formula, symmetry, method, remark, result
Tl₂Cu₂ThTe₄, C2/m, r²SCAN+rVV10 shifted to the HSE06 gap, -, "n (λ = 589 nm, E at 12° to c) 4.02; n (E ∥ b, λ = 589 nm) 4.19; index of refraction at 32° to the a-axis for a wavelength of 589 nm 4.27"
NaHIBr, Cm, r²SCAN+rVV10, -, NN H–Br separation 1.69 angstrom; NN H–I separation 1.91 angstrom; NN Na–Br separation 2.95 angstrom
Ge₇Si₂₅, P1, hybrid DFT (HSE06), -, computed bandgap energy 1.08 eV
Li₃TbEr₂Se₆, C2/m, hybrid DFT (HSE06), 4f levels left out, computed minimum direct band gap 2.98 eV
MnNi₁₂Sb₃, P4/mmm, DFT (r2SCAN), -, magnetic moment at the Mn site 3.66 μB
Tl₂Ag₂PaSe₄, C2/m, r²SCAN+rVV10, -, magnetization M 0.00 μB per atom
SrMg3Rh2, P6/mmm, DFT (r2SCAN), -, V_zz(Rh) -6.65 ×10²¹ V/m²; quadrupole asymmetry parameter for rhodium 0.59
Mn₂ZrF₈, I-4, r²SCAN+U, -, average Bader charge of Mn 1.69 e; average Bader charge of Zr 2.90 e; average Bader charge of F -0.78 e
Ca(HSeO₃)₂·H₂O, P-1, DFT (r2SCAN), -, C44 18.4 GPa; C55 10.6 GPa; C66 18.1 GPa; C14 -0.2 GPa; C15 1.7 GPa; C16 0.2 GPa
FeCoP₂, P2₁/m, DFT (r2SCAN), -, imaginary part of the dielectric constant due to interband transitions at 0.5 eV 8.7; imaginary part of the dielectric constant due to interband transitions at 0.75 eV 11; imaginary part of the dielectric constant due to interband transitions at 1 eV 16; imaginary part of the dielectric constant due to interband transitions at 1.25 eV 19; imaginary part of the dielectric constant due to interband transitions at 1.5 eV 16; imaginary part of the dielectric constant due to interband transitions at 2 eV 19
Sc₃Ge₇, Cmmm, DFT (r2SCAN), -, C44 34.3 GPa; C55 70.4 GPa; C66 42.3 GPa
MgCu₆Al₆, Immm, DFT (r2SCAN), -, unscreened plasma frequency 5.22 eV; root-mean-square Fermi velocity 7.09 ×10⁵ m/s; electrical resistivity times electron MFP 13.6 ×10⁻¹⁶ Ω m²; smallest intraband plasma frequency 4.96 eV; ħω_p (max) 5.67 eV; ρλ along the most favorable axis 12.3 ×10⁻¹⁶ Ω m²
La₂SeS, R-3m, r²SCAN+rVV10, -, atomic volume 26.7 Å³ per atom
HgZn2Se3, Cc, r²SCAN+rVV10 shifted to the HSE06 gap, -, computed onset energy in excess of the band gap E_g 0.04 eV; direct-transition absorption onset at α = 10 × 10⁴ cm⁻¹ 2.76 eV; direct contribution to the absorption coefficient at 589 nm 5.8 per μm; theoretical maximum power conversion efficiency of a 0.5 μm thick solar cell from direct absorption 31.0 %
NiGa2MoO6, C2/c, r²SCAN+U shifted to the HSE06 gap, -, RI (long-wavelength limit) 2.09; high-frequency dielectric constant ε_∞ 4.38; n(589 nm) 2.20; optical birefringence (λ → ∞) 0.173; Δn(589 nm) 0.263; direct-transition absorption onset at α = 1 × 10⁴ cm⁻¹ 2.24 eV
BaRhGa, P213, DFT (r2SCAN), -, imaginary part of the dielectric constant due to interband transitions at 0.5 eV 85; imaginary part of the dielectric constant due to interband transitions at 0.75 eV 26; imaginary part of the dielectric constant due to interband transitions at 1 eV 19; imaginary part of the dielectric constant due to interband transitions at 1.25 eV 20; imaginary part of the dielectric constant due to interband transitions at 1.5 eV 19; imaginary part of the dielectric constant due to interband transitions at 2 eV 19
Ca₃AsBr₂Cl, P4/mmm, r²SCAN+rVV10 shifted to the HSE06 gap, -, RI (long-wavelength limit) 2.10; high-frequency dielectric constant ε_∞ 4.43; n(589 nm) 2.27; optical birefringence (λ → ∞) 0.030; Δn(589 nm) 0.049; direct-transition absorption onset at α = 1 × 10⁴ cm⁻¹ 2.53 eV
KTl₂ZnF₅, Immm, DFT (r2SCAN), -, "electron density-of-states effective mass 1.6 m_e; N_C (300 K) 5.3e+19 per cm³; energy of the next conduction band above the lowest one 0.05 eV; hole eff. mass 2.0 m_e; m*_DOS,h 4.1 m_e; effective valence band density of states (300 K) 2.1e+20 per cm³"
CaFe4Si6, I-42m, DFT (r2SCAN), -, NN Fe–Si separation 2.20 angstrom; NN Ca–Si separation 2.96 angstrom
TiAuSi₂, Cmcm, DFT (r2SCAN), -, average Bader charge of Ti 1.31 e; average Bader charge of Au -1.05 e; average Bader charge of Si -0.13 e
YMnCoC₂, I-4m2, DFT (r2SCAN), "metallic, and in good metals electrons carry most of the heat", Pugh's ductility index (B/G) 2.54; v_l 6.14 km/s; transverse acoustic velocity 3.12 km/s; Debye velocity 3.50 km/s; Debye characteristic temperature 462 K; minimum lattice thermal conductivity 1.4 W/mK
Ti₃SIBr₆, P3m1, hybrid DFT (HSE06), -, max abs(m) in Ti atomic spheres 0.84 μB
LiTlY₂S₄, Cmcm, DFT (r2SCAN), -, computed minimum direct band gap 2.19 eV; computed electronic band gap E_g with SOC included 1.86 eV
PdSO₄, P4₂/m, r²SCAN + SOC, -, r2SCAN band gap with spin-orbit coupling 1.87 eV